Simulation summary

r2SCAN+rVV10 predicts that K2CdSiSe4 [Pca21] has a shear modulus of 12 GPa and a Young's modulus of 30 GPa.
DFT (r2SCAN) predicts that intermetallic DyLuIrAu [F-43m] has a resistivity at 300 K of a square wire 8 nm wide in r2SCAN of 21.3 μΩ cm.
DFT (r2SCAN) gives ZrTa2O7 [C2] a theoretical band gap of 3.25 eV.
r2SCAN+rVV10 predicts that a (501)-oriented surface of MgAl3SiP5 [C2221] has a surface energy of 1.12 J/m2.